Computed values

HSE06-D3(BJ)//r2SCAN+rVV10 run on H-covered Si(001)-2×1, reaction SiH3CH3(g) + H* → SiH2CH3* + H2(g) (exchange with a surface group; the two bonds swap partners) at a surface Si atom, 2.36 nm² cell (remark: not checked against measurements) finished: binding energy of the reactant to the surface (negative if bound) = -0.34 eV, energy of the separated products relative to the separated reactants = -0.31 eV, pre-desorption reaction energy E_rxn (vs. separated reactants) = -0.38 eV, desorption energy of the gas-phase product = 0.07 eV
r2SCAN+rVV10 run on amorphous SiO2 surface bearing 4.1 OH per square nanometre, etch step (*O)3SiF + HF(g) → (*O)2SiF2 + *OH (HF breaking the Si-O back bond), reactant-state bonds at one Si centre: r(Si–F) = 1.59 Å, r(Si–O) = 1.60/1.63/1.63 Å, cell area = 1.45 nm² (remark: not checked against measurements; one patch of a glass that a learned potential made; one site of one small amorphous model; the reference surface relaxed to a lower form; the surface is metastable, as it has a lower form) finished: adsorption energy E_ads prior to reaction, with negative values for exothermic adsorption = -0.58 eV, reaction energy with the separated reactants as the zero of energy = -1.13 eV, reaction energy from the separated reactants to the product, at the best site found = -1.66 eV